Simulation summary

## C₉H₇N₃OTe (space group No. 2)
r²SCAN+D3(BJ) results
CBM effective mass: 3.29 m_e

## GaMn₄Pb₃ (space group No. 146)
r2SCAN results
heat of formation: 0.2 eV/atom

## Br₅Rb₂V (space group No. 107), -0.8% uniaxial strain along [001]
PBEsol results
remark: doubtful: the average over energy may be far from the value at the Fermi level itself, and can even change the other way
density of states N(E) averaged over approximately E_F ± 0.2 eV: 0.822 states/eV per atom

## BaHg₂Sb₂Sr (space group No. 164)
PBEsol results
mean atomic volume: 31 Å3/atom

## ZrTi6Sn4 (space group R-3m), +1% biaxial strain in the (0001) plane
LDA results
computed energy band gap: 0.0 eV

## FeH₂O₂ (space group No. 12), on the lattice of H2MnO2
rev-vdW-DF2 results
computed energy band gap: 0.2 eV

## Fe₄PdPt (space group No. 216), +2% uniaxial strain along [001]
PBEsol+DMFT results
largest lasting magnetic moment of any d shell in the paramagnetic regime: 2.026 μ_B
max. instantaneous d moment: 2.471 μ_B

## Zr4Pd4In2BiSb (space group I-4), +1% biaxial strain in the (001) plane
HSE06 results
(001) out-of-plane strain: -0.954 %

## FLi₆O₅P (space group No. 216)
RPA@r²SCAN results
heat of formation: -2.4 eV/atom

## Mo4Co3Pt3 (space group P3m1)
r2SCAN results
density of states N(E) averaged over approximately E_F ± 0.2 eV: 0.801 states/eV per atom
electron spin polarization in an energy window around E_F: -20.34 %
maximum spin magnetic moment on a single atom: 2.088 μ_B

## Ti4CrMoFe2 (space group P4/mmm)
MS-B86bl results
remark: doubtful: the cells may be in different spin or electronic states, so their differences needn't come from the stated change
density of states N(E) averaged over approximately E_F ± 0.2 eV: 1.005 states/eV per atom

## Al₃As₂Ga₃P₄ (space group No. 156)
r2SCAN results
v_t (polycrystal): 3.742 km s⁻¹
elastic-constant Debye temperature T_D: 446.8 K

## AuCe₄Pt₃ (space group No. 25)
LDA+SOC results
density of states N(E) averaged over approximately E_F ± 0.2 eV: 3.885 states/eV per atom
maximum spin magnetic moment on a single atom: 0.396 μ_B
largest orbital moment magnitude on any atom: 0.421 μ_B

## AuPd₄ (space group No. 139)
vdW-DF3-opt2 results
density of states N(E) averaged over approximately E_F ± 0.2 eV: 1.735 states/eV per atom

## Au₂Se₄SiZn (space group No. 31), -3% uniaxial strain along [001]
MACE-MPA-0+D3(BJ) (machine-learned potential) results
energy relative to the unstrained structure: 3.569 meV/atom
uniaxial tensile stress (negative in compression): -1.712 GPa

## Ba₆SSe₃Te₂ (space group No. 12)
HSE06 results
computed energy band gap: 2.5 eV